Calculated properties

According to r²SCAN+rVV10, TlHI2 (C2/c, No. 15) has a mean distance from the Tl site to its 2 nearest neighbours of 3.051 Å.
At the GGA-PBEsol level, Y3ZnNiCuAl3 (P-6, No. 174) shows a formation energy of -0.5 eV/atom.